Calculated properties

Within r2SCAN+rVV10, a gain peak (mostly the Si-H stretch of SiH bonded to three Si) in the infrared difference spectrum (after less before, reacting groups only, field normal to the surface, 20 cm-1 line width) of the step PH3(g) → PH2* + H* (at the two atoms of one dimer (bare Si and bare Si)) on bare Si(001)-2×1 (computational cell 2.4 nm² in area) (remark: not checked against measurements; this method's intensities are noisy on Si and Ge, and weak ones by twofold or more; the product may have lower forms) is found to have an IR intensity gain per cell, expressed as a single line of equal peak height of 12 km/mol.
Within r2SCAN+rVV10, a gain peak (mostly the O-H stretch of hydrogen-bonded OH bonded to Si) in the infrared difference spectrum (after less before, reacting groups only, field normal to the surface, 20 cm-1 line width) of the step Mo(CO)6 → Mo(CO)5* + CO on α-cristobalite SiO2(101) with a single-silanol density of 4.9 nm⁻² (computational cell 1.6 nm² in area) (remark: not checked against measurements; the product may have lower forms) is found to have an IR intensity gain per cell, expressed as a single line of equal peak height of 160 km/mol.
Within r2SCAN+rVV10, a gain peak (mostly the rock of CH3 bonded to C) in the infrared difference spectrum (after less before, reacting groups only, field normal to the surface, 20 cm-1 line width) of the step O-H* + Hf(MeCp)2Me(OMe) → O-Hf(MeCp)2(OMe)* + CH4 on (0001)-oriented α-Al2O3 with a hydroxylated surface (15.3 bridging OH sites/nm²) (computational cell 1.4 nm² in area) (remark: not checked against measurements; the product may have lower forms) is found to have an IR intensity gain per cell, expressed as a single line of equal peak height of 15 km/mol.
Within r2SCAN+rVV10, a gain peak (mostly the umbrella of CH3 bonded to Si) in the infrared difference spectrum (after less before, reacting groups only, field normal to the surface, 20 cm-1 line width) of the step O-H* + SiMe3(NMe2) → O-SiMe3* + HNMe2 on 2×1-reconstructed (100) face of germanium with each row consisting of identically oriented OH–Ge–Ge–H dimers (computational cell 1.3 nm² in area) (remark: not checked against measurements; this method's intensities are noisy on Si and Ge, and weak ones by twofold or more; the product may have lower forms) is found to have an IR intensity gain per cell, expressed as a single line of equal peak height of 21 km/mol.
A gain peak (mostly the O-H stretch of hydrogen-bonded OH bonded to two Hf; the lower in wavenumber of 2 such) in the infrared difference spectrum (after less before, reacting groups only, field normal to the surface, 20 cm-1 line width) of the step O-H* + Hf(OMe)4 → O-Hf(OMe)3* + MeOH on hydroxyl-terminated monoclinic HfO2(-111) with 2.3 terminal and 2.3 bridged OH per nm² (computational cell 1.3 nm² in area) was studied in r2SCAN+rVV10 (remark: not checked against measurements; the product may have lower forms), where its IR intensity gain per cell, expressed as a single line of equal peak height equals 17 km/mol.
A gain peak (mostly the antisymmetric N-H stretch of weakly hydrogen-bonded NH2 bonded to Al) in the infrared difference spectrum (after less before, reacting groups only, field normal to the surface, 20 cm-1 line width) of the step N-H* + MoO2Cl2 → N-MoO2Cl* + HCl on AlN(10-10) surface with each top-layer Al capped by one NH2 and each top-layer N by one H (computational cell 0.9 nm² in area) was studied in r2SCAN+rVV10 (remark: not checked against measurements; the product may have lower forms), where its IR intensity gain per cell, expressed as a single line of equal peak height equals 4.5 km/mol.
A gain peak (mostly the scissor of NH2 bonded to Si) in the infrared difference spectrum (after less before, reacting groups only, field normal to the surface, 20 cm-1 line width) of the step N-H* + MoF6 → N-MoF5* + HF on β-Si3N4(0001) with surface densities of 6.0 nm⁻² for NH2 and 6.0 nm⁻² for NH (computational cell 1.5 nm² in area) was studied in r2SCAN+rVV10 (remark: not checked against measurements; the product may have lower forms), where its IR intensity gain per cell, expressed as a single line of equal peak height equals 120 km/mol.